First-principles data

Calculations on CeNiMg (P-62m, No. 189) with r2SCAN+rVV10 yield a density of states within about 0.2 eV of the Fermi level of 1.421 states/eV per atom.
Calculations on Ni2AgCuAl6 (P3m1) (+3% shear strain between [0001] and [11-20]) with GGA-PBEsol yield a density of states within about 0.2 eV of the Fermi level of 0.209 states/eV per atom, an energy relative to the unstrained cell of 3.033 meV/atom and a shear stress of 2.261 GPa.
Calculations on SiAl2C (R-3m, No. 166) with MS2 yield a density of states within about 0.2 eV of the Fermi level of 0.173 states/eV per atom and a mean Fermi velocity of 11.10 10⁵ m/s.
With r²SCAN, we obtain for famatinite (Cu3SbS4) (-1.6% uniaxial strain along [110]) a density of states within about 0.2 eV of the Fermi level of 0.136 states/eV per atom, an energy relative to the unstrained cell of 1.383 meV/atom and a uniaxial stress, positive in tension of -1.369 GPa.